HSEsol gives CdTl<sub>4</sub>Cl<sub>6</sub> (space group Im-3m) a volume of 33 Å³ per atom.